Calculated properties

HSE12 run on SrHfSb2O8 [P-3], on the lattice of SrHfP2O8 finished: computed bandgap = 4.31 eV
DFT-PBEsol run on Cu4AgGa [Cmmm] finished: computed bandgap = 0.00 eV
DFT (LDA) run on BaGa2B2O7 [Cmcm] finished: computed bandgap = 4.07 eV
DFT-PBEsol run on rhombohedral ordered Hg0.25Cd0.75S0.75Te0.25 [#160] finished: computed bandgap = 0.00 eV
PBEsol+DMFT run on rhombohedral Co2NiPt2 [#160], in the unit cell of Co2NiAl2 finished: computed bandgap = 0.00 eV
DFT (r2SCAN) run on monoclinic ordered CuSbSe0.75S0.25Te [#6], -2% (001) biaxial strain finished: computed bandgap = 0.57 eV
r2SCAN+rVV10+SOC run on HfZrTi6Mn4 [I4/mmm] finished: computed bandgap = 0.00 eV
DFT (LDA) run on cubic WSi [#198] finished: computed bandgap = 0.00 eV
DFT (r2SCAN) run on ilmenite-type ZnGeO3 [R-3], +4.5% shear strain between [1-100] and [0001] finished: computed bandgap = 3.10 eV
DD-RSH-CAM run on hexagonal HfSSe [#186], uniaxial strain ∥ [1-100]: +0.75% finished: computed bandgap = 1.47 eV
DFT (LDA) run on Sn2HfF8 [C2/m], -0.75% biaxial strain in the (001) plane finished: computed bandgap = 3.79 eV
M06-SX run on orthorhombic CaMn2O5 [#59], under uniaxial strain of +3% in the [001] direction, other dimensions fixed finished: computed bandgap = 2.20 eV
TPSSh run on hexagonal BTe3O3F15 [#176], +1.5% (0001) biaxial strain finished: computed bandgap = 5.78 eV
r2SCAN+D3(BJ) run on monoclinic C4H8CuN2O4 [#14], under 4 GPa pressure finished: computed bandgap = 1.61 eV
r2SCANh run on triclinic C10H12N2O8S2 [#2], -2% (001) biaxial strain finished: computed bandgap = 4.76 eV
GFN1-xTB (tight binding) run on TaMo3S7Se [Cm] finished: computed bandgap = 0.00 eV
r2SCAN+SOC run on orthorhombic TiVGe2Si2 [#22] finished: computed bandgap = 0.00 eV
DFT (r2SCAN) run on Heusler MnCo2Si finished: computed bandgap = 0.00 eV [expt.: band gap 0 eV (full-Heusler, metallic, no gap)]
B3PW91 run on orthorhombic HgV2O6 [#38] finished: computed bandgap = 3.09 eV
hybrid DFT (HSE06) run on orthorhombic In5AlP5Sb [#25] finished: computed bandgap = 0.97 eV
DD-RSH-CAM run on tetragonal CuInSiTe4 [#82] finished: computed bandgap = 1.96 eV
TM run on tetragonal Pd4CuAgSn2 [#129], under 8 GPa pressure finished: computed bandgap = 0.00 eV
hybrid DFT (HSE06) run on tetragonal TiTe3 [#123], in the unit cell of SnTe3 finished: computed bandgap = 0.00 eV
GW (G0W0 from PBEsol) run on Rb2CaMgSb2 [P-4m2] finished: computed bandgap = 1.82 eV